Computed values

HfSi5C6 (Pm, no. 6) by DFT-PBE -> mean Hf-site bond distance (CN = 4) 2.108 angstrom
NaAuC2N2 (R-3), at 7.5 GPa by DFT (r2SCAN) -> m_e* 0.08 m₀